According to anisotropic Eliashberg theory in r²SCAN, Ni3Ga5Ge (P3m1) (spin-orbit: if heavy) has a T_c (anisotropic Eliashberg, r2SCAN, any SOC correction included) of 0.4 K.
According to anisotropic Eliashberg theory in r²SCAN, MgAl3 (P3m1, #156) (spin-orbit: if heavy) has a T_c (anisotropic Eliashberg, r2SCAN, any SOC correction included) of 1.7 K.
At the anisotropic Eliashberg theory in r²SCAN level, V5Ga2C3 (R-3m, #166) shows a T_c (anisotropic Eliashberg, r2SCAN, any SOC correction included) of 0.0 K.
At the anisotropic Eliashberg theory in r²SCAN level, C49 TiGe2 (spin-orbit: if heavy) shows a T_c (anisotropic Eliashberg, r2SCAN, any SOC correction included) of 0.0 K.
At the anisotropic Eliashberg theory in r²SCAN level, TiNb3V7Mo (R3m) (spin-orbit: if heavy) shows a T_c (anisotropic Eliashberg, r2SCAN, any SOC correction included) of 8.8 K.
According to anisotropic Eliashberg theory in r²SCAN, Ti3NbN4 (P63/mmc, #194) (spin-orbit: if heavy) has a T_c (anisotropic Eliashberg, r2SCAN, any SOC correction included) of 17.6 K.
At the anisotropic Eliashberg theory in r²SCAN level, MgNb6In2 (I4/mmm, #139) (spin-orbit: if heavy) shows a T_c (anisotropic Eliashberg, r2SCAN, any SOC correction included) of 5.2 K.
According to anisotropic Eliashberg theory in r²SCAN, CaNb2CN2 (P63/mmc, #194) (spin-orbit: if heavy) has a T_c (anisotropic Eliashberg, r2SCAN, any SOC correction included) of 7.7 K.
According to anisotropic Eliashberg theory in r²SCAN, NaNb2CS2 (P63/mmc, #194) (spin-orbit: if heavy) has a T_c (anisotropic Eliashberg, r2SCAN, any SOC correction included) of 2.9 K.
According to anisotropic Eliashberg theory in r²SCAN, MgAl (Pmma, #51) (spin-orbit: if heavy) has a T_c (anisotropic Eliashberg, r2SCAN, any SOC correction included) of 0.5 K.
According to anisotropic Eliashberg theory in r²SCAN, Ti4NbN4 (I4/m, #87) (spin-orbit: if heavy) has a T_c (anisotropic Eliashberg, r2SCAN, any SOC correction included) of 3.2 K.
According to anisotropic Eliashberg theory in r²SCAN, YTcRu (Cmcm, #63) has a T_c (anisotropic Eliashberg, r2SCAN, any SOC correction included) of 3.4 K.
At the anisotropic Eliashberg theory in r²SCAN level, Ti9N8 (P-31m, #162) (spin-orbit: if heavy) shows a T_c (anisotropic Eliashberg, r2SCAN, any SOC correction included) of 4.1 K.
According to anisotropic Eliashberg theory in r²SCAN, Mg4BeB7 (P-6m2, #187) (spin-orbit: if heavy) has a T_c (anisotropic Eliashberg, r2SCAN, any SOC correction included) of 26.7 K.
At the anisotropic Eliashberg theory in r²SCAN level, ScZrTc4 (P-3m1, #164) (spin-orbit: if heavy) shows a T_c (anisotropic Eliashberg, r2SCAN, any SOC correction included) of 14.1 K.
According to anisotropic Eliashberg theory in r²SCAN, CoBe2 (P-62m, #189) (spin-orbit: if heavy) has a T_c (anisotropic Eliashberg, r2SCAN, any SOC correction included) of 0.2 K.
According to anisotropic Eliashberg theory in r²SCAN, Li4Cu3 (P6/mmm) (spin-orbit: if heavy) has a T_c (anisotropic Eliashberg, r2SCAN, any SOC correction included) of 0.2 K.
According to anisotropic Eliashberg theory in r²SCAN, LiSi3B2 (Cm, #8) (spin-orbit: if heavy) has a T_c (anisotropic Eliashberg, r2SCAN, any SOC correction included) of 10.0 K.
According to anisotropic Eliashberg theory in r²SCAN, Y4Be4Al3Si (P-6m2, #187) (spin-orbit: if heavy) has a T_c (anisotropic Eliashberg, r2SCAN, any SOC correction included) of 8.1 K.
At the anisotropic Eliashberg theory in r²SCAN level, antifluorite Be2B (Fm-3m, #225) (spin-orbit: if heavy) shows a T_c (anisotropic Eliashberg, r2SCAN, any SOC correction included) of 9.0 K.
According to anisotropic Eliashberg theory in r²SCAN, ScB2C2 (P4/mbm, #127) (spin-orbit: if heavy) has a T_c (anisotropic Eliashberg, r2SCAN, any SOC correction included) of 1.3 K.
At the anisotropic Eliashberg theory in r²SCAN level, ScV2MoC3H (R3m, #160) (spin-orbit: if heavy) shows a T_c (anisotropic Eliashberg, r2SCAN, any SOC correction included) of 19.9 K.
According to anisotropic Eliashberg theory in r²SCAN, Y7In2CN4 (P-3m1) (spin-orbit: if heavy) has a T_c (anisotropic Eliashberg, r2SCAN, any SOC correction included) of 2.0 K.
At the anisotropic Eliashberg theory in r²SCAN level, zeta-Ti4N3 shows a T_c (anisotropic Eliashberg, r2SCAN, any SOC correction included) of 3.1 K.